Crystal	Case	Theory	Remark	Energy relative to 0.125 perovskite SrTiO3 + 0.875 perovskite BaTiO3 [meV per formula unit]
perovskite SrTiO3 with 7 Ba for Sr in 8 formula units	one quasi-random cell, stress-free	r²SCAN+rVV10	not checked against measurements	11.2